B3LYP-D4/C-PCM gives the third intermediate in the aqueous oxidation of the Ge-Sn bond of GeF3-SnH3 (a cluster model of GeSn) by H2O2 (3 further explicit waters, etchant at 1 mol/L, multistep oxidation; at this point: with the bond broken and nothing in its place) a Ge–Sn distance to the leaving group of 5.698 Å. B3LYP-D4/C-PCM gives the fourth transition state in the aqueous cleavage of the Ge-Sn bond of GeF3-SnH3 (a cluster model of GeSn) by OH⁻ (3 further explicit waters, etchant at 1 mol/L, associative path; at this point: H transfer) a Ge–Sn distance to the leaving group of 4.464 Å and a magnitude of the imaginary vibrational frequency of 1317 cm-1. B3LYP-D4/C-PCM gives the fourth transition state in the aqueous cleavage of the Ge-Sn bond of GeF3-SnH3 (a cluster model of GeSn) by F⁻ (3 further explicit waters, etchant at 1 mol/L, associative path; at this point: Ge-O forms) a Ge–Sn distance to the leaving group of 4.653 Å, a magnitude of the imaginary vibrational frequency of 55 cm-1, a r(Ge–O, forming) of 3.265 Å and a bond angle between the attacking and departing groups of 105 °. B3LYP-D4/C-PCM gives the 1st TS of Ge-Sn scission in GeSn wet etching (etchant HF, water solvent, cluster model Ge(OH)₃-SnH₃) (3 further explicit waters, etchant at 1 mol/L, associative path; at this point: Ge-F forms) a Ge–Sn distance to the leaving group of 2.610 Å, a magnitude of the imaginary vibrational frequency of 50 cm-1, a r(Ge–F, forming) of 2.512 Å and a bond angle between the attacking and departing groups of 75 °. B3LYP-D4/C-PCM gives the third transition state in the aqueous cleavage of the Ge-Sn bond of Ge(OH)3-SnH3 (a cluster model of GeSn) by HF (3 further explicit waters, etchant at 1 mol/L, associative path; at this point: H transfer) a Ge–Sn distance to the leaving group of 4.392 Å and a magnitude of the imaginary vibrational frequency of 1308 cm-1.